First-principles data

compound	symmetry	system	theory	remark	result
clean Ru(0001)	-	ordered monolayer of the thiol C11H25NS (R-SH → RS* + ½ H2, R = 11-aminoundecyl), surface density 5.29 molecules per nm², 1 in each cell	rev-vdW-DF2	this kind of calculation missed its lab check; such changes were mostly too negative	work function change upon coating -2.69 eV
single Mn atom on freestanding monolayer 1H-WSe₂ with a V_W defect	-	where the adatom comes to rest from above, 2D periodic sheet model with 80 atoms	HSE06+rVV10 on r2SCAN+rVV10 geometries	-	absolute HOMO level on the vacuum scale, atom side -5.14 eV; E_LUMO − E_vac (atom side) -4.27 eV
amorphous InGaZnO₄ with 6.9 OH groups/nm²	-	surface Zn atom (bonded to 3 O, and to I of the adsorbate; 0.8 Å below the adsorbate-free surface's top heavy atom) beside reacted SiH2I2 (split into SiH2 (on O), I (on Zn) and I (on In)), surface coverage 0.86 nm⁻²	r2SCAN on r2SCAN+rVV10 geometries	one small patch, and a learned potential made the glass; the surface is metastable, as it has a lower form; other products may be lower	ground-state Bader charge of Zn 1.17 e; Bader charge of Zn with the core hole (hole charge included) 1.70 e
a-InGaZnO (In:Ga:Zn = 4:1:1)	-	In atom (bonded to 6 O; to 5 O without the defect; 2.76 Å from the defect) at interstitial H (charge -1; as a hydroxyl; nearest metals Ga at 2.4 Å, In at 2.6 Å, In at 2.7 Å, In at 2.8 Å and In at 3.2 Å)	LAK on r2SCAN geometries	such values missed their lab check, which had only other elements; a learned potential made the glass; metals trap two of the electrons, and in HSE06 such forms are almost never as stable as charge +1; includes a lasting rearrangement of the glass	¹¹⁵In C_Q -290 MHz
MgO (magnesium oxide)	Fm-3m	Mg vacancy (VMg), charge -1, spin 1/2, about C4v symmetry, nucleus: O with 5 Mg at 2.14 to 2.22 Å, with the most spin	PBEsol on HSE06 geometries	HSE06, which gave the structure, may spread the hole too far	isotropic hyperfine parameter a for ¹⁷O -22.7 MHz; axial component of the ¹⁷O hyperfine tensor, (A∥ − A_iso)/2 -66.0 MHz; e²qQ/h for ¹⁷O -7.61 MHz; atomic spin population (Voronoi partitioning) 0.451 electrons
Nd/Ta co-substituted rutile TiO₂ (1 Nd and 1 Ta per 8 f.u., each replacing one Ti)	-	most stable of the configurations tested, unstressed P1 structure, axes as in ideal rutile with a ≤ b	r2SCAN+rVV10	not checked against measurements; functionals give different forms of the rutile cell; undoped rutile TiO2 comes out much too soft; includes local shifts around the defects	mean polar off-centring of titanium along the a axis 0.082 Å; average polar displacement of Ti along b 0.032 Å; mean Ti polar displacement along the c axis 0.023 Å
amorphous Si₃N₄ film surface with NH₂ and NH site densities of 4.3 and 4.3 nm⁻², respectively	-	tetrakis(dimethylamido)hafnium adsorbed on a full inhibitor layer of benzotriazole (bound by benzotriazole + NH2* → C6H4N3* + NH3; 3.4 per nm²), in-plane cell area 1.16 nm², pressure of the gas 10 Pa	transition-state theory on HSE06-D3(BJ)//r2SCAN+rVV10	not checked against measurements; one patch of a glass that a learned potential made; the slab has a lower form; with estimated vibrations	log10 of the equilibrium site occupancy (fraction of sites) by the intact molecule at 250 °C, neglecting reactions -8.9
Si/Ti-terminated Ti₅Si₃(0001) with one Ti atom 0.2 Å below the surface replaced by Ru	-	-	BEEF-vdW on rescaled rev-vdW-DF2 geometries	the same calculation in rev-vdW-DF2 missed its lab check on pure metals	substitutional energy of Ru at the Ti site (μ_Ru and μ_Ti from the pure solids) -0.13 eV; seg. energy (ref. like site at depth 5.1 Å, negative favors this site) -0.72 eV
cubic (zinc blende) Al₀.₆₇Sc₀.₃₃N with 18.8 cation% substitutional Ca and compensating N vacancies (6.25% of N sites)	-	fully relaxed Al₂₃Sc₁₆Ca₉N₄₅ supercell, one special quasi-random structure	HSE06 on r2SCAN+rVV10 geometries	not checked against measurements	total energy difference with respect to the wurtzite phase 167.9 meV per formula unit
clean Mo(110)	-	reaction Mo(NtBu)2(NMe2)2 → Mo(NtBu)2(NMe2)* + NMe2* (Mo(NtBu)2(NMe2)2 = bis(tert-butylimido)bis(dimethylamido)molybdenum) at a full inhibitor layer of trimethoxy(propyl)silane (bound by Si(nPr)(OMe)3 → SiC5H13O2* + CH2O* + ½ H2; 2.0 per nm²), less one molecule per cell,, in-plane cell area 1.54 nm², pressure of the gas 10 Pa	transition-state theory on rev-vdW-DF2//r2SCAN+rVV10	not checked against measurements; from a constrained structure, not a true saddle; the inhibitors move aside, over an unknown barrier; the top may be a constrained point on the way into the layer; with estimated vibrations	lg(r_net / s⁻¹) per site, competing pathways excluded, T = 150 °C -21.0; lg(r_net / s⁻¹) per site, competing pathways excluded, T = 250 °C -18.1; lg(r_net / s⁻¹) per site, competing pathways excluded, T = 350 °C -16.2
Be and Si co-doped wurtzite GaN (16.7% and 16.7% of cation sites, respectively)	-	fully relaxed Ga₃₂Be₈Si₈N₄₈ supercell, one special quasi-random structure	r2SCAN+rVV10	-	mean net Bader charge of Ga 1.67 e; mean net Bader charge of Be 1.73 e; mean net Bader charge of Si 3.15 e; mean net Bader charge of N -1.92 e
amorphous Al₂O₃ with 7.2 OH/nm²	-	reaction O-H* + MoO2Cl2 → O-MoO2Cl* + HCl at a full inhibitor layer of hexamethyldisilazane (bound by SiMe3(NHSiMe3) + H* → SiC3H9* + SiC3H11N; 2.7 per nm²), less one molecule per cell,, A = 1.11 nm² per cell	HSE06-D3(BJ)//r2SCAN+rVV10	not checked against measurements; one patch of a glass that a learned potential made; the slab has a lower form	transition-state energy referenced to the reactants at infinite separation -0.17 eV; activation barrier relative to the adsorbed state 1.09 eV; final-state energy with products adsorbed, relative to reactants at infinite separation -0.85 eV; ΔE_r for non-interacting reactants going to non-interacting products -0.44 eV
vacant N site near the interface of SiO₂ on both polar faces of GaN	-	1.3 Å into the GaN from interface 1 (Ga-face (0001) GaN against SiO₂), site bonded to 4 Ga	DFT-HSE06	one site in one model; the defect moves or rebonds away from this site; includes a wider rearrangement of the stack; not converged with the cell's size; this method missed its lab check	effective correlation energy U_eff at charge state +2 -0.51 eV; effective correlation energy U_eff at charge state +1 1.25 eV
Be and Sn co-doped wurtzite GaN (12.5% and 12.5% of cation sites, respectively)	-	fully relaxed Ga₃₆Be₆Sn₆N₄₈ supercell, one special quasi-random structure	DFT-PBEsol	not checked against measurements	longitudinal acoustic velocity along c (open circuit) 7.65 km s⁻¹
monoclinic ZrO2	P21/c	Ge on Zr's site next to interstitial O, charge 0, on the O site with 4 Zr at 2.15 to 2.27 Å, atom: Ge with 5 O at 1.82 to 1.93 Å, part of the defect	DFT-r2SCAN	-	ground-state Bader charge of Ge 2.49 e
α-cristobalite SiO₂(101) surface with 4.9 single silanol groups per nm²	-	band of the Si-O stretch of O bonded to Hf and Si (mixed with the Hf-O stretch of O bonded to Hf and Si; one mode per cell) at the reacting site before the step Hf-O-H* + SiH3(NiPr2) → Hf-O-SiH3* + HNiPr2 (earlier: HfCl4 binds at O-H and loses Cl as HCl, then H2O replaces the grafted group's Cl with OH, releasing HCl (three times)), in-plane cell area of 1.6 nm²	rev-vdW-DF2	such values missed their lab check in r2SCAN+rVV10	harmonic wavenumber 1019 cm^-1